Computed values

WMo2Si6 in C222 (-3% equibiaxial strain in (001)) was studied in PBEsol, where its E_strained − E_unstrained equals 36.96 meV/atom and its direction-averaged in-plane stress σip (positive for tension) equals -15.87 GPa.
Within LDA, a sheet of GeSe (remark: doubtful) is found to have an ionization energy of 5.83 eV.